DFT results

Zr6Fe7 (space group R-3m) / DFT-LDA / electronic DOS in a window of about ±0.4 eV centered on the Fermi energy 1.038 states/eV per atom / spin polarisation near the Fermi level -12.36 % / maximum site-projected spin moment 1.731 Bohr magnetons
NV₂Zn (space group P6₃/mmc), neutral nitrogen on the zinc site (N_Zn), 32-atom cell / rev-vdW-DF2 / electronic DOS in a window of about ±0.4 eV centered on the Fermi energy 0.663 states/eV per atom
Sb₅Ti₁₀V (space group C2), neutral vanadium on the antimony site (next to 10 Ti), 32-atom cell / HSE / electronic DOS in a window of about ±0.4 eV centered on the Fermi energy 0.625 states/eV per atom
Ca₃MgN (space group Pm3̄m), phosphorus substitutional on nitrogen (PN), 1 in 7 / r²SCAN / electronic DOS in a window of about ±0.4 eV centered on the Fermi energy 0.624 states/eV per atom
B₂CoN₂NiY₂ (space group P4̄m2), neutral boron on the nitrogen site (BN), 32-atom cell / HSE12s / electronic DOS in a window of about ±0.4 eV centered on the Fermi energy 0.227 states/eV per atom
BaCaSn₂Zn₂ (space group C2/m) / vdW-DF3-opt1 / electronic DOS in a window of about ±0.4 eV centered on the Fermi energy 0.268 states/eV per atom
CoCuNiSi (space group F4̄3m), neutral nickel on the cobalt site (NiCo), 32-atom cell / r²SCAN / electronic DOS in a window of about ±0.4 eV centered on the Fermi energy 0.455 states/eV per atom / spin polarisation near the Fermi level -12.17 % / net μ_spin per cell 8.849 Bohr magnetons / maximum site-projected spin moment 1.424 Bohr magnetons
Cu3Au-type MnNi₃, arsenic substitutional on nickel (AsNi), 1 in 24 / r²SCAN / electronic DOS in a window of about ±0.4 eV centered on the Fermi energy 0.574 states/eV per atom / spin polarisation near the Fermi level -28.78 % / maximum site-projected spin moment 3.655 Bohr magnetons